| crystal | case | theory | result |
|---|---|---|---|
| gas-phase reaction PtCl2(CO)2 + HCOOH → Pt(HCOO)Cl(CO)2 + HCl | - | ωB97X-D3(BJ) | reacting Pt-Cl bond length in reactant 1 2.28 Å; Mayer bond order in reactant 1 of the Pt–Cl bond involved in the reaction 0.81; q(Pt) (Hirshfeld, reactant 1) 0.33 e; length of the hydrogen–oxygen bond that reacts in the second reactant 0.97 Å; MBO of the reacting H–O bond in reactant 2 0.95 |
| the gas-phase ligand exchange Pt(CH2CHCH2)2 + AlCl3 → Pt(CH2CHCH2)Cl + Al(CH2CHCH2)Cl2 | - | ωB97X-D3(BJ) | length of the newly formed Pt–Cl bond in the first product 2.24 Å; BO_Mayer(Pt–Cl) of the new bond in product 1 0.94; Hirshfeld partial charge on the Pt atom of the first product 0.25 e; Al-C bond length in the second product (bond formed by the reaction) 1.94 Å; Al-C Mayer BO (bond formed, product 2) 1.52; Hirshfeld charge on Al in the second product 0.48 e |
| gas-phase formation of Pt(CH3)Cl(CO)2 and Al(CH3)Cl2 from Pt(CH3)2(CO)2 and AlCl3 via ligand exchange | - | ωB97X-D3(BJ) | length of the newly formed Pt–Cl bond in the first product 2.30 Å; BO_Mayer(Pt–Cl) of the new bond in product 1 0.77; Hirshfeld partial charge on the Pt atom of the first product 0.30 e; Al-C bond length in the second product (bond formed by the reaction) 1.93 Å; Al-C Mayer BO (bond formed, product 2) 1.13; Hirshfeld charge on Al in the second product 0.56 e |
| PtCl2(CO)2···N2H4 precursor complex on the gas-phase protolysis pathway to Pt(NH2NH)Cl(CO)2 + HCl | singlet spin state | ωB97X-D3(BJ) | Pt–Cl distance (bond broken in the reaction) 2.30 Å; Pt–Cl Mayer BO (bond cleaved in the reaction) 0.75; H–N distance (bond broken in the reaction) 1.02 Å; H–N Mayer BO (bond cleaved in the reaction) 0.99; distance between the Pt and N atoms that become bonded in the reaction 2.85 Å; MBO of the Pt–N bond that forms in the reaction 0.06 |
| gaseous PtCl2(CO)⁺ | doublet, cation of: carbonyldichloroplatinum | ωB97X-D3(BJ) | distance from central Pt to ligand Cl 2.180 Å; interatomic distance d(Pt-C) 1.845 Å; C-Pt-Cl bond angle 95 degrees; Cl–Pt–Cl angle 169 degrees |
| intermediate of the gas-phase protolysis PtCl2(CO)2 + CH3CH(CH3)OH → Pt(CH3CH(CH3)O)Cl(CO)2 + HCl | on the singlet surface, old H-O bond retained and new Pt-O bond formed, other reacting bonds absent | ωB97X-D3(BJ) | Pt–Cl distance (bond broken in the reaction) 3.27 Å; Pt–Cl Mayer BO (bond cleaved in the reaction) 0.07; H–O distance (bond broken in the reaction) 1.00 Å; H–O Mayer BO (bond cleaved in the reaction) 0.84; distance between the Pt and O atoms that become bonded in the reaction 2.10 Å; MBO of the Pt–O bond that forms in the reaction 0.42 |